Computed values

r²SCAN on r²SCAN+rVV10 geometries gives a surface O atom (bonded to Si, and to C of the adsorbate; 0.1 Å above the adsorbate-free surface's top heavy atom) beside reacted CO2 (inserted into a surface Si-O bond) on dried amorphous SiO2, with strained, exposed Si and 1.4 free OH per nm² (coverage 0.69 per nm²) (remark: one small patch, and a learned potential made the glass; the surface is metastable, as it has a lower form; other products may be lower) a Bader charge on O in the ground state of -1.37 e and an atoms-in-molecules (AIM) charge on O with the core vacancy present and its charge counted of -0.77 e.
r²SCAN on r²SCAN+rVV10 geometries gives an O atom (in C5O5W; bonded to C, and to Ru of the surface; one of 2 alike) of reacted W(CO)6 (split into C5O5W (on Ru) and CO (on Ru)) on Ru(0001) with one hcp-bound O atom per four top-layer Ru atoms (2×2 periodicity) (surface coverage 0.99 nm⁻²) (remark: other products may be lower) a Bader charge on O in the ground state of -1.12 e, an atoms-in-molecules (AIM) charge on O with the core vacancy present and its charge counted of -0.74 e and a Bader electrons gained by the adsorbate upon core-hole creation (overestimates the charge transfer) of 0.86.
r²SCAN predicts that an O atom (bonded to 4 Al at 1.82 to 2.14 Å; 4.4 Å into the amorphous Al2O3 from the electrode's outer plane) in a stack of Mo(110)–amorphous Al2O3–Mo(110) junction with O added at an areal density of 6.2 nm⁻² (remark: one small model of the interface; the stack has a lower, rebuilt form) has a Bader charge on O in the ground state of -1.75 e and a number of electrons gained by the core-ionized atom in bands within ~1 eV of EF of 0.00.
r²SCAN gives Be incorporated on the Hf sublattice (Be_Hf) in monoclinic HfO2 (in the q = -2 charge state) a Bader partial charge q on one oxygen atom lying 1.7 Å from the defect center of -1.44 e, an O Bader charge averaged over 2 atoms located 1.8 Å from the center of the defect of -1.42 e, a Bader partial charge q on one oxygen atom lying 2.6 Å from the defect center of -1.31 e, an O Bader charge averaged over 3 atoms located 2.7 Å from the center of the defect of -1.29 e, a Bader partial charge q on one hafnium atom lying 3.0 Å from the defect center of 2.62 e and a Hf Bader charge averaged over 2 atoms located 3.3 Å from the center of the defect of 2.65 e.
r²SCAN on r²SCAN+rVV10 geometries gives an O atom (bonded to 2 H, and to Ga of the surface; donating an H bond to O) of intact adsorbed H2O on am-InGaZnO4 with a surface OH concentration of 6.9 per nm² (surface coverage 0.86 nm⁻²) (remark: one small patch, and a learned potential made the glass; the surface is metastable, as it has a lower form) a Bader charge on O in the ground state of -1.33 e, an atoms-in-molecules (AIM) charge on O with the core vacancy present and its charge counted of -0.85 e and a Bader electrons gained by the adsorbate upon core-hole creation (overestimates the charge transfer) of 0.24.
r²SCAN on r²SCAN+rVV10 geometries gives a surface O atom (bonded to Zr, and to Zr of the adsorbate; accepting an H bond from O; 0.4 Å above the adsorbate-free surface's top heavy atom) beside the adsorbed product of the step O-H* + Zr(NMe2)4 → O-Zr(NMe2)3* + HNMe2 on hydroxylated monoclinic ZrO2 (-111) facet with 4.5 μ-OH groups per nm² (surface coverage 0.75 nm⁻²) (remark: the product may have lower forms) a Bader charge on O in the ground state of -1.24 e and an atoms-in-molecules (AIM) charge on O with the core vacancy present and its charge counted of -0.77 e.
r²SCAN on r²SCAN+rVV10 geometries predicts that an O atom (bonded to C, and to 2 Mo of the surface) of intact adsorbed HCOOH on O-covered Mo(110) (0.50 ML, threefold sites, 2×1) (surface coverage 0.89 nm⁻²) (remark: at best metastable, as a reacted form is lower) has a Bader charge on O in the ground state of -1.26 e, an atoms-in-molecules (AIM) charge on O with the core vacancy present and its charge counted of -0.78 e and a Bader electrons gained by the adsorbate upon core-hole creation (overestimates the charge transfer) of 0.65.
r²SCAN on r²SCAN+rVV10 geometries gives a surface O atom (bonded to H and 2 Al, and to Al of the adsorbate; donating an H bond to O; 0.1 Å below the adsorbate-free surface's top heavy atom) beside the adsorbed product of the step O-AlMe2* + O3 → O-AlMe(OOOMe)* (earlier: AlMe3 monomer binds at O-H and loses Me as CH4) on hydroxylated α-Al2O3(0001) surface with 15.3 bridging OH groups per nm² (surface coverage 0.73 nm⁻²) (remark: the product may have lower forms) a Bader charge on O in the ground state of -1.52 e and an atoms-in-molecules (AIM) charge on O with the core vacancy present and its charge counted of -0.94 e.
r²SCAN predicts that Ag incorporated on the Hf sublattice (Ag_Hf) in hafnium zirconium oxide HfZrO4 (Pc, #7) (polar o-phase, (001) planes stacked Hf/Zr/Hf/Zr, q = -3) has a Bader partial charge q on one oxygen atom lying 2.2 Å from the defect center of -1.25 e, an O Bader charge averaged over 2 atoms located 2.3 Å from the center of the defect of -1.27 e, an O Bader charge averaged over 3 atoms located 2.5 Å from the center of the defect of -1.29 e, a Bader partial charge q on one oxygen atom lying 2.6 Å from the defect center of -1.29 e, a Bader partial charge q on one oxygen atom lying 3.2 Å from the defect center of -1.33 e and a Zr Bader charge averaged over 2 atoms located 3.4 Å from the center of the defect of 2.65 e.
r²SCAN predicts that Hg incorporated on the Zn sublattice (Hg_Zn) in wurtzite ZnO (charge 0, atom: O with 3 Zn at 1.96 Å and 1 Hg at 2.24 Å, 2.2 Å from the defect) has a ground-state Bader charge of O of -1.20 e and a shift in the QTAIM atomic charge of O from its value in the defect-free crystal of 0.07 e.
r²SCAN on r²SCAN+rVV10 geometries gives an O atom (bonded to C; accepting an H bond from O) of gaseous hexafluoroacetylacetone (enol) (Hhfac) (isolated-molecule calculation) a Bader charge on O in the ground state of -1.13 e and an atoms-in-molecules (AIM) charge on O with the core vacancy present and its charge counted of -0.67 e.
r²SCAN on r²SCAN+rVV10 geometries predicts that an O atom (bonded to C and Al; one of 3 alike) of gaseous triisopropoxoaluminium (Al(OiPr)3) (isolated-molecule calculation) has a Bader charge on O in the ground state of -1.40 e and an atoms-in-molecules (AIM) charge on O with the core vacancy present and its charge counted of -0.78 e.
r²SCAN on r²SCAN+rVV10 geometries predicts that an O atom (in OH; bonded to H, and to 2 Ir of the surface; donating an H bond to O) of reacted H2O2 (split into 2 × OH (on Ir)) on Ir(111) slab with a p(2×2) array of O adatoms in threefold fcc positions (¼ monolayer) (surface coverage 0.98 nm⁻²) (remark: other products may be lower) has a Bader charge on O in the ground state of -0.98 e, an atoms-in-molecules (AIM) charge on O with the core vacancy present and its charge counted of -0.73 e and a Bader electrons gained by the adsorbate upon core-hole creation (overestimates the charge transfer) of 0.70.
r²SCAN gives Pd incorporated on the In sublattice (Pd_In) in cubic In2O3 (charge +1, on the In site with 6 O at 2.18 Å, atom: O with 1 Pd at 2.03 Å and 3 In at 2.19 to 2.26 Å, 2.0 Å from the defect) a ground-state Bader charge of O of -1.11 e and a shift in the QTAIM atomic charge of O from its value in the defect-free crystal of 0.18 e.
r²SCAN on r²SCAN+rVV10 geometries gives an O atom (bonded to H and C, and to W of the surface) of intact adsorbed EtCOOH on bare W(110) surface (surface coverage 0.88 nm⁻²) a Bader charge on O in the ground state of -1.19 e, an atoms-in-molecules (AIM) charge on O with the core vacancy present and its charge counted of -0.84 e and a Bader electrons gained by the adsorbate upon core-hole creation (overestimates the charge transfer) of 0.54.
r²SCAN predicts that an additional O atom in a-Al60Ti40 (single supercell, lowest-energy position, d(Ti) = 1.96, 1.96, 1.98, 1.99 Å) (remark: a learned potential made the glass) has a Bader charge on O of -1.36 e, an approximate partial atomic volume of oxygen of 6.9 Å3, a change in the cell's magnetic moment on adding O of -1.50 μB and a largest displacement of any host atom (here Al) of 0.34 Å.
r²SCAN on r²SCAN+rVV10 geometries predicts that a surface O atom (bonded to 3 La, and to Hf of the adsorbate; 0.9 Å below the adsorbate-free surface's top heavy atom) beside the adsorbed product of the step O-H* + HfCl4 → O-HfCl3* + HCl on (0001)-oriented hexagonal La2O3 with a hydroxylated surface carrying 10.0 OH sites per nm² (surface coverage 0.83 nm⁻²) (remark: one of several forms of this termination; the surface is metastable, as it has a lower form; the product may have lower forms; a little less sure, as it converged slowly) has an atoms-in-molecules (AIM) charge on O with the core vacancy present and its charge counted of -0.80 e.
r²SCAN on r²SCAN+rVV10 geometries predicts that a surface O atom (bonded to H and Si, and to Hf of the adsorbate; donating an H bond to O; level with the adsorbate-free surface's top heavy atom; one of 3 alike) beside intact adsorbed Hf(OMe)4 on 4H-SiC(0001):OH (all top Si atoms singly terminated) (surface coverage 1.02 nm⁻²) (remark: an idealized termination) has a Bader charge on O in the ground state of -1.50 e, an atoms-in-molecules (AIM) charge on O with the core vacancy present and its charge counted of -0.92 e and a range (max − min) of O 1s shifts over like atoms in the initial-state approximation of 0.19 eV.